Calculated properties

| crystal | symmetry | functional | formation energy per atom [eV/atom] |
|---|---|---|---|
| Sr$_2$SeTe | No. 160 | PBEsol | -1.8 |
| PbMgSSe | C2/m | LDA | -0.9 |